| Crystal | System | Functional | Remark | Result |
|---|---|---|---|---|
| HNMe2 adsorbed on fluorinated monoclinic ZrO2(-111), with 18.0 F per nm² | coverage 0.75 per nm², intact | r²SCAN+rVV10 | the surface is metastable, as it has a lower form; a bond of the surface opens | energy cost of deforming the surface to its adsorbed geometry 0.66 eV; deformation energy of the adsorbate 0.07 eV; adsorbate-surface interaction energy relative to the deformed fragments -2.12 eV; E_ads,nl (nonlocal dispersion part of the adsorption energy) -0.35 eV |
| O₂ on NH-terminated θ-TaN(0001), a complete NH layer occupying the next N sites | coverage 1.12 per nm², intact | r²SCAN+rVV10 | the program warned about an electronic state; an idealized termination | energy cost of deforming the surface to its adsorbed geometry 0.00 eV; deformation energy of the adsorbate 0.05 eV; adsorbate-surface interaction energy relative to the deformed fragments -0.39 eV; E_ads,nl (nonlocal dispersion part of the adsorption energy) -0.09 eV; ΔZPE of adsorption 0.00 eV; highest harmonic vibrational frequency of the adsorbate 1361 cm⁻¹ |
| GaMe3 adsorbed on bare C54-TiSi2(001) | coverage 0.64 per nm², intact | r²SCAN+rVV10 | the thin slab distorts; the surface is metastable, as it has a lower form; at best metastable, as a reacted form is lower in r2SCAN+rVV10 | energy cost of deforming the surface to its adsorbed geometry 0.28 eV; deformation energy of the adsorbate 0.88 eV; adsorbate-surface interaction energy relative to the deformed fragments -2.71 eV; E_ads,nl (nonlocal dispersion part of the adsorption energy) -0.45 eV |
| N2 adsorbed on a free sheet of graphene | coverage 0.77 per nm², intact | r²SCAN+rVV10 | - | energy cost of deforming the surface to its adsorbed geometry 0.00 eV; deformation energy of the adsorbate 0.00 eV; adsorbate-surface interaction energy relative to the deformed fragments -0.12 eV; E_ads,nl (nonlocal dispersion part of the adsorption energy) -0.08 eV; ΔZPE of adsorption 0.01 eV; highest harmonic vibrational frequency of the adsorbate 2422 cm⁻¹ |